Calculated properties

When Sc$_2$ZrS$_3$ [No. 194] is calculated with OFR2, the density of electronic states g(E) within roughly 0.4 eV on either side of the Fermi level is 0.465 states/eV per atom.
We ran SOGGA on La$_2$Pd$_5$Zn$_2$ [No. 123] and found that its density of electronic states g(E) within roughly 0.4 eV on either side of the Fermi level is 0.445 states/eV per atom.
We ran r2SCAN+rVV10 on O incorporated on the C sublattice in Ni$_3$C [No. 167] (1 out of 8) and found that its density of electronic states g(E) within roughly 0.4 eV on either side of the Fermi level is 0.612 states/eV per atom.
We ran SG4 on neutral O in an interstitial position in Ca$_2$Ag [No. 140] (24-atom supercell) and found that its density of electronic states g(E) within roughly 0.4 eV on either side of the Fermi level is 0.702 states/eV per atom.
We ran MS0 on Ba$_2$ScP$_2$ [No. 15] and found that its density of electronic states g(E) within roughly 0.4 eV on either side of the Fermi level is 0.591 states/eV per atom.
We ran HSE06 on La$_2$Pt$_3$Sn [No. 194] and found that its density of electronic states g(E) within roughly 0.4 eV on either side of the Fermi level is 0.534 states/eV per atom.
We ran r2SCAN on W incorporated on the Ti sublattice in ordered Zr$_{0.2}$Ti$_{0.8}$ [No. 12] (1 out of 24) and found that its density of electronic states g(E) within roughly 0.4 eV on either side of the Fermi level is 1.446 states/eV per atom.
We ran r2SCAN+SOC on Ca2LaYGa4SiGe3 [Cm] and found that its density of electronic states g(E) within roughly 0.4 eV on either side of the Fermi level is 0.332 states/eV per atom.